- TiAuAl (P63/mmc), under biaxial strain of +1.5% in the (10-10) plane, other dimensions fixed: DFT-r2SCAN density of states within about 0.2 eV of the Fermi level 0.892 states/eV per atom, energy relative to the unstrained cell 7.038 meV/atom, mean in-plane stress, positive in tension 4.419 GPa